DFT results

Compound & Space group & Case & Method & Remark & Result \\
\hline
tetragonal N$_{2}$ScTi(001) surface & P4/nmm & - & PET-MAD, on structures that it relaxed and DFT didn't & on (001), next to N and Sc & dissociative adsorption barrier of gas-phase H$_{2}$ (MLIP, on MLIP-relaxed structures) 0.74 eV; dissociation barrier of adsorbed H$_{2}$ (MLIP, on MLIP-relaxed structures) 0.85 eV; transition-state energy E$_{TS}$ for dissociative adsorption of H$_{2}$ (ML force field for both relaxation and energies) 0.74 eV; E$_{ads}$(dissociated H$_{2}$, adjacent fragments, MLIP//MLIP) 0.73 eV \\
trigonal Ba$_{5}$O$_{15}$W$_{4}$(01$\bar{1}$1) surface & P$\bar{3}$m1 & - & PET-MAD, on structures that it relaxed and DFT didn't & on (01−11) & dissociative adsorption barrier of gas-phase H$_{2}$ (MLIP, on MLIP-relaxed structures) 0.00 eV \\
Ni6CdZnB4 & C2/m & (001) surface & PET-MAD, on structures that it relaxed and DFT didn't & on (001), next to Ni & dissociative adsorption barrier of gas-phase H$_{2}$ (MLIP, on MLIP-relaxed structures) 0.37 eV; transition-state energy E$_{TS}$ for dissociative adsorption of H$_{2}$ (ML force field for both relaxation and energies) 0.37 eV \\
hexagonal P$_{3}$SV$_{4}$(10$\bar{1}$0) surface & P6$_{3}$/mmc & - & PET-MAD, on structures that it relaxed and DFT didn't & on the PS side of (10−10), next to P and V & dissociative adsorption barrier of gas-phase H$_{2}$ (MLIP, on MLIP-relaxed structures) 0.25 eV; dissociation barrier of adsorbed H$_{2}$ (MLIP, on MLIP-relaxed structures) 0.45 eV; transition-state energy E$_{TS}$ for dissociative adsorption of H$_{2}$ (ML force field for both relaxation and energies) 0.25 eV; E$_{ads}$(dissociated H$_{2}$, adjacent fragments, MLIP//MLIP) -0.45 eV \\